Calculated properties

formula  space group  system  theory  remark  formation energy [eV]
Y3GaO  No. 221  neutral Ga on the Y site (Ga(Y)), supercell size: 40 atoms, reference: pure elements  HSE  doubtful: it includes the strain energy of another functional's geometry  1.16
ScHf5N6  No. 12  neutral Hf vacancy (V(Hf)) (site 1 of 3), supercell size: 36 atoms, reference: pure elements  PET-MAD-S 1.6 (machine-learned potential)  -  1.91
CsKIn2I4  No. 10  neutral In vacancy (V(In)) (site 1 of 2), supercell size: 32 atoms, reference: pure elements  r2SCAN+rVV10  -  0.93
SrCa2Ag9  No. 12  neutral Ca self-interstitial (Ca(i)), supercell size: 36 atoms, reference: pure elements  GGA-PBEsol  -  1.71
CsZnAs  No. 187  neutral As self-interstitial (As(i)), supercell size: 36 atoms, reference: pure elements  AM05  doubtful: it includes the strain energy of another functional's geometry  1.05
Na2UTe2O10  No. 12  neutral O vacancy (V(O)) (site 4 of 5), supercell size: 30 atoms, reference: pure elements  HSE  doubtful: it includes the strain energy of another functional's geometry  1.68
Ba2ThCu2S5  C2/m  neutral S vacancy (site 3 of 3), 30-atom cell, from the pure elements  HSE  doubtful: it includes the strain energy of another functional's geometry  4.33
TaMo2CrN2  No. 99  neutral N vacancy (V(N)) (next to 4 Cr, 1 Mo and 1 Ta), supercell size: 24 atoms, reference: pure elements  r²SCAN  doubtful  2.50